Computed values

## a-InGaZnO₄ model prepared by cooling at 270 K/ps, Zn atom (bonded to 4 O; 3.07 Å from the defect) at an O vacancy (charge +2; the missing O was bonded to 2 In and 2 Zn; nearest metals In at 2.2 Å, In at 2.4 Å, Zn at 2.7 Å, Zn at 2.9 Å and Zn at 3.1 Å)
LAK on r2SCAN geometries results
remark: such values missed their lab check; a learned potential made the glass
quadrupole coupling C_Q of ⁶⁷Zn: 28.6 MHz